Calculated properties

## BaAlGeF (space group P4/nmm), neutral Cu in an interstitial position, 32-atom cell
SCAN+rVV10 results
remark: doubtful
net spin magnetization integrated over the cell: 0.333 μB
max. atomic spin moment m_s: 0.038 μB

## cubic antiperovskite Ca₃GeO (space group Pm3̄m), Nb-for-Ca substitution, 1 in 21
MS-B86bl results
net spin magnetization integrated over the cell: 3 μB
max. atomic spin moment m_s: 1.885 μB

## Cu₂CrGaO₄ (space group C2/m), Cd-for-Cu substitution, 1 in 8
r2SCAN+rVV10 results
net spin magnetization integrated over the cell: 0.969 μB
max. atomic spin moment m_s: 2.559 μB

## hexagonal lithium potassium sulphate, P-for-O substitution (2-fold site), 1 in 24
r2SCAN+rVV10 results
net spin magnetization integrated over the cell: 1 μB
max. atomic spin moment m_s: 0.362 μB

## ordered Mg₁.₅Zn₀.₅SnO₄ (space group Imm2), neutral Sn-site vacancy, 28-atom cell
r2SCAN+D3(BJ) results
net spin magnetization integrated over the cell: 4 μB
max. atomic spin moment m_s: 0.806 μB

## NiRhF₆ (space group R3̄), O-for-F substitution, 4.17% O
r2SCAN+rVV10 results
net spin magnetization integrated over the cell: 13 μB
max. atomic spin moment m_s: 1.824 μB

## Li₈N₂Te (space group I4₁md), Br-for-Te substitution, 1 in 4
r2SCAN meta-GGA results
net spin magnetization integrated over the cell: 1 μB
max. atomic spin moment m_s: 0.053 μB

## two-layer pseudowollastonite (calcium metasilicate) (space group C2/c), Pt-for-Si substitution (site 1 of 2), 1 in 6
DFT (PBEsol) results
net spin magnetization integrated over the cell: 2 μB
max. atomic spin moment m_s: 0.692 μB